First-principles data

* low-density a-InGaZnO$_{4}$ model with ρ = 5.24 g·cm⁻³, O atom (bonded to 2 In and 2 Ga; to 1 In and 2 Ga without the defect; 2.61 Å from the defect) at interstitial H (charge -1; as H on metal; nearest metals Ga at 1.5 Å, Zn at 2.7 Å, Ga at 2.8 Å, Ga at 3.0 Å and In at 3.0 Å): r2SCAN meta-GGA (remark: not checked against measurements; a learned potential made the glass; usually not the lowest form at this charge; without the cell's charged background, about 0.2 eV higher per unit of positive charge; with the core hole its sign may differ) ΔE$_{B}$(O 1s, initial state) with respect to the pristine-film O average -0.01 eV, O 1s binding energy shift in the initial-state approximation, relative to the same atom without the defect 0.02 eV